Simulation summary

r2SCAN+rVV10//rev-vdW-DF2 gives the reaction (CH3)3CNH2* → CH3C(CH2)(CH3)NH2* + H* on Ru(0001) precovered with 1.9 (EtCp) per nm² (1.59 nm² cell) (remark: the same calculation in rev-vdW-DF2 missed its lab check on clean surfaces' barriers) an activation energy from the adsorbed reactant of 0.69 eV. rev-vdW-DF2 predicts that the reaction Mo((CH3)3CN)2(N(CH3)2)2* → Mo((CH3)3CN)2(N(CH3)2)* + N(CH3)2* on Mo(110) (remark: this method missed its lab check) has an activation energy from the adsorbed reactant of 0.71 eV and an energy of the activated complex relative to the reactant in the gas phase of -3.97 eV.